tetragonal FeGeP2 (I-42d) was studied in DFT-r2SCAN, where its largest atomic moment equals 2.83 μB, its magnetisation equals 0.00 T, its size of the spin polarisation at Fermi level equals 0.0 % and its lead of parallel spins over the best other order equals -276 meV per magnetic atom.